Simulation summary

Mg2ScPd3 (P4/mmm), neutral H at an interstitial site, periodic cell with 24 atoms; HSE; D(E) averaged from about 0.4 eV below to about 0.4 eV above EF 0.359 states/eV per atom
SrAg2Zn (R3m); LDA; D(E) averaged from about 0.4 eV below to about 0.4 eV above EF 0.429 states/eV per atom
CaNiGa6 (P4/mmm), neutral Ga vacancy (5-fold site), periodic cell with 32 atoms; HSE; D(E) averaged from about 0.4 eV below to about 0.4 eV above EF 0.253 states/eV per atom
Sr2MgIr3Sb4 (C222), Ru dopant on an Ir site (4-fold site), site fraction 1/9; r2SCAN+rVV10; D(E) averaged from about 0.4 eV below to about 0.4 eV above EF 0.506 states/eV per atom
La3ZnO6 (Cmc21); HSE; D(E) averaged from about 0.4 eV below to about 0.4 eV above EF 0.544 states/eV per atom
Nb2Cr3Fe (R-3m), Mo dopant on a Nb site, site fraction 1/8; r²SCAN; D(E) averaged from about 0.4 eV below to about 0.4 eV above EF 0.804 states/eV per atom; spin polarisation in the vicinity of the Fermi level 15.25 %; total spin moment per cell 14.04 μB; maximum site-projected spin moment 2.521 μB
La3CuAl3Si2 (P31m), Ga substituting for Si, 1 in 6; SOGGA; D(E) averaged from about 0.4 eV below to about 0.4 eV above EF 0.501 states/eV per atom
Ti5Ta5W2 (C2/m); GGA-PBEsol; D(E) averaged from about 0.4 eV below to about 0.4 eV above EF 1.364 states/eV per atom
MgZr3C2 (P63/mmc), B dopant on a C site, site fraction 1/12; r2SCAN+D3(BJ); D(E) averaged from about 0.4 eV below to about 0.4 eV above EF 0.535 states/eV per atom
D022 VAl3 (I4/mmm), Zr substituting for Al (site 2 of 2), 6.67% Zr; r²SCAN; D(E) averaged from about 0.4 eV below to about 0.4 eV above EF 0.367 states/eV per atom
γ2-Mn5Al8 (R3m), Mo dopant on a Mn site (next to 7 Al and 5 Mn), site fraction 1/10; HSE; D(E) averaged from about 0.4 eV below to about 0.4 eV above EF 0.360 states/eV per atom; spin polarisation in the vicinity of the Fermi level -21.86 %; total spin moment per cell 33.16 μB; maximum site-projected spin moment 4.128 μB
SrAu3Zn2 (P6/mmm); rMS-RPBEl; D(E) averaged from about 0.4 eV below to about 0.4 eV above EF 0.379 states/eV per atom
MgPt5P (P4/mmm), Pb substituting for Mg, 1 in 4; LDA; D(E) averaged from about 0.4 eV below to about 0.4 eV above EF 0.330 states/eV per atom
Cr (Pm-3n), Lu substituting for Cr (14-fold site), 3.12% Lu; r²SCAN; D(E) averaged from about 0.4 eV below to about 0.4 eV above EF 0.769 states/eV per atom
Y3Ru2Al9 (Immm), Ge substituting for Al (8-fold site), 1 in 18; r²SCAN; D(E) averaged from about 0.4 eV below to about 0.4 eV above EF 0.376 states/eV per atom
VCrIr6 (P-6m2); HSE; D(E) averaged from about 0.4 eV below to about 0.4 eV above EF 0.447 states/eV per atom
Fr2MoCl6 (Fm-3m), neutral Fr vacancy, 36-atom cell; MS0 (remark: doubtful: the cells may differ in a second way, such as a distortion that only some of them made, so their differences needn't come from the stated change); D(E) averaged from about 0.4 eV below to about 0.4 eV above EF 0.307 states/eV per atom
vanadyl molybdate (Cm); GGA-PBEsol; D(E) averaged from about 0.4 eV below to about 0.4 eV above EF 0.270 states/eV per atom
Nb6FePd (Pm-3); OFR2; D(E) averaged from about 0.4 eV below to about 0.4 eV above EF 0.910 states/eV per atom
ZrNbV4Ir2 (Pm); GGA-PBEsol; D(E) averaged from about 0.4 eV below to about 0.4 eV above EF 0.849 states/eV per atom; E_mix (ref. ZrNb5Ir2 and ZrV5Ir2, both P-4m2) 16.28 meV per atom
ordered PtSe1.5Te0.5 (P2/m), Bi dopant on a Te site, site fraction 1/4; MS-PBEl; D(E) averaged from about 0.4 eV below to about 0.4 eV above EF 0.250 states/eV per atom
La2RhSi3 (P6/mmm); GGA-PBEsol; D(E) averaged from about 0.4 eV below to about 0.4 eV above EF 0.463 states/eV per atom
diamond-cubic germanium (Fd-3m), substitutional Pd, site fraction 1/54; GGA-PBEsol; D(E) averaged from about 0.4 eV below to about 0.4 eV above EF 0.117 states/eV per atom
rhombohedral LaNiO3, Hf dopant on a Ni site, Hf doping level: 12.5%; r²SCAN; D(E) averaged from about 0.4 eV below to about 0.4 eV above EF 0.243 states/eV per atom
AuAg2S2 (I4/mmm), Se substituting for S, 1 in 10; vdW-DF-cx; D(E) averaged from about 0.4 eV below to about 0.4 eV above EF 0.221 states/eV per atom
Ta4CrMo5C4N6 (P3m1), pair in the far arrangement; OFR2; D(E) averaged from about 0.4 eV below to about 0.4 eV above EF 0.264 states/eV per atom
ZrTi2Se6, neutral Se vacancy (next to 1 Ti and 2 Zr) in a sheet, periodic cell with 27 atoms; GGA-PBEsol; D(E) averaged from about 0.4 eV below to about 0.4 eV above EF 0.480 states/eV per atom
IrAu2Zn5 (C2/m), neutral Zn vacancy (next to 4 Ir and 8 Zn), periodic cell with 32 atoms; r²SCAN; D(E) averaged from about 0.4 eV below to about 0.4 eV above EF 0.256 states/eV per atom
IrRh8 (I4/mmm), neutral Ir-on-Rh antisite (next to 2 Ir and 10 Rh), 27-atom cell; r²SCAN; D(E) averaged from about 0.4 eV below to about 0.4 eV above EF 1.239 states/eV per atom
ordered In0.75Ga0.25P0.5Sb0.5 (R3m); HSEsol; D(E) averaged from about 0.4 eV below to about 0.4 eV above EF 0.026 states/eV per atom
CaPdAl2Ge (Fmm2); r²SCAN; D(E) averaged from about 0.4 eV below to about 0.4 eV above EF 0.231 states/eV per atom; VRH shear modulus G 51.41 GPa; Young's modulus (Voigt–Reuss–Hill average) 128.8 GPa; ν (Hill average) 0.253; aggregate compressional wave velocity VP 5.699 km/s; polycrystalline transverse sound velocity 3.279 km/s
Ca2Zn7Al (P-4m2), Ta dopant on a Ca site, site fraction 1/8; r²SCAN; D(E) averaged from about 0.4 eV below to about 0.4 eV above EF 0.397 states/eV per atom